Simulation summary

At the r²SCAN + Boltzmann transport with a constant mean free path level, hexagonal hafnium cobalt boride (HfCo₃B₂) (P6/mmm) (cell and coordinates from the r²SCAN meta-GGA) (remark: this method missed its lab check; the lattice has imaginary phonons at 295 K in one or more functionals; the bands' parts of the mean Hall coefficient nearly cancel, so unequal scattering could change even its sign; so anisotropic that a polycrystal's value can lie far from the mean) shows a low-field Hall coefficient R_0 for H ∥ a at T = 295 K of 0.938 ×10⁻¹⁰ m³/C, a weak-field ordinary Hall constant at 295 K for a c-axis field (positive if hole-like) of -0.009 ×10⁻¹⁰ m³/C and an ordinary Hall coefficient R_0 in the weak-field limit at 295 K, averaged over directions (negative for electron-like carriers) of 0.622 ×10⁻¹⁰ m³/C.
At the r²SCAN with spin–orbit coupling + Boltzmann transport with a constant mean free path level, orthorhombic hafnium vanadium phosphide (HfVP) (Pnma) (r2SCAN-optimized geometry with lattice parameters b < a < c) (remark: the same calculation in r2SCAN missed its lab check; a component's sign depends on the scattering that is assumed) shows a low-field Hall coefficient R_0 for H ∥ a at T = 295 K of 1.90 ×10⁻¹⁰ m³/C, an ordinary R_H at 295 K (H ∥ b, low-field limit, negative if electron-like) of 1.22 ×10⁻¹⁰ m³/C, a weak-field ordinary Hall constant at 295 K for a c-axis field (positive if hole-like) of -4.27 ×10⁻¹⁰ m³/C and an ordinary Hall coefficient R_0 in the weak-field limit at 295 K, averaged over directions (negative for electron-like carriers) of -0.383 ×10⁻¹⁰ m³/C.